- CaFe3O5 (Cmcm): HSE06 band gap by HSE06 0.50 eV
- LaPt2Tl (P63/mmc): r2SCAN density 13.55 g/cm³, energy above competing phases 73 meV/atom, cohesive energy 5.16 eV/atom, states at Fermi level 0.44 per eV per atom
- AlSb2Te2Br5 (P-1): r2SCAN+D4 formation energy -0.69 eV per atom
- LaBiCu2S4 (P2_1): r2SCAN formation energy -1.00 eV per atom
- Na2HoScO4 (R-3m): optB86b-vdW density 5.24 g/cm³, energy above competing phases 31 meV/atom
- Cr(OH)Br2·H2O (Cm): r2SCAN+U+rVV10 formation energy -1.17 eV per atom
- KPdI3 (Cmmm): r2SCAN+rVV10 volume 43.2 Å³ per atom
- manganese tungsten oxide (P6_3mc): PBE density 3.03 g/cm³, energy above competing phases -33 meV/atom, cohesive energy 6.10 eV/atom; vs observed: MnWO4 (huebnerite, P2/c): density 7.1 g/cm³
- NaAg2TaS4 (P-42m): r2SCAN magnetic moment 0.00 μB per atom
- NaBaCd4 (F-43m): r2SCAN magnetic moment 0.00 μB per atom
- A15 Mo3Si (Pm-3n): r2SCAN magnetic moment 0.00 μB per atom
- Y2NiCrO6 (P2_1/c): r2SCAN+U density 5.85 g/cm³